formula, symmetry, system, theory, remark, result
CaGa, "Pnma, no. 62", -, PBEsol, -, volume 25.5 Å^3/atom
MoW3NiSi7, "Pmm2, no. 25", -, vdW-DF2, doubtful: it includes the strain energy of another functional's geometry, E_form 0.41 eV atom⁻¹
V3Al, "Pm-3n, no. 223", -, rMGGAC, -, electronic DOS in a window of about ±0.2 eV centered on the Fermi energy 1.754 states/eV per atom
Li2AgAsI6, "R-3, no. 148", at 4 GPa, HSE06, -, calculated lowest direct band-gap energy E_dir 2.726 eV; directionally averaged hole effective mass (harmonic mean) 0.499 m_e
CsBe4As3, "P4/mmm, no. 123", -, r²SCAN, -, directionally averaged hole effective mass (harmonic mean) 0.281 m_e
Hf9Pd11, "I4/m, no. 87", -, BEEF-vdW, -, electronic DOS in a window of about ±0.4 eV centered on the Fermi energy 0.760 states/eV per atom
LiLa2NbO6, P21/c, -, HSE06, -, calculated lowest direct band-gap energy E_dir 5.232 eV
Ba3SrNb2O9, "P-3m1, no. 164", -, B3PW91, -, calculated lowest direct band-gap energy E_dir 4.809 eV